With HSEsol, we obtain for ZrCoAs (F-43m) a computed band gap Eg of 1.87 eV.
Calculations on zinc-blende ZnO with PBE0@PBE yield a computed band gap Eg of 3.17 eV. Measurements on it find a band gap of 3.27 eV (zinc blende).
With LDA, we obtain for TiO2(B) (C2/m) a computed band gap Eg of 2.65 eV. When it is measured, the band gap is 3.0 eV (TiO2 (B), n-type).
Calculations on LaAlSi (P-6m2) with optB88-vdW yield a computed band gap Eg of 0.00 eV.